Calculated properties

C1 N2 Ta3 (010) (No. 44), 9.0 Å film by DFT-PBEsol -> average distance from each atom to its closest neighbor 2.039 Å, extent of the slab's atomic coordinates along the surface normal 8.154 Å, minimum nearest-neighbour distance 1.963 Å